Nb3Sb2Te5 (I-43m, cubic), substitutional As impurity at the Te site (AsTe), 8c position, (x, y, z) = (0.34, 0.34, 0.34), growth chemical potentials minimizing the defect's E_form; r2SCAN with HSE06 band edges; formation energy at the VBM for charge state 0 1.19 eV; formation energy at the VBM for charge state -1 1.25 eV
YIn3S6 (P21/m), Tb on Y's site, in the growth that favours it most; r2SCAN with HSE06 band edges; formation energy at the VBM for charge state +2 -0.96 eV; formation energy at the VBM for charge state 0 -0.01 eV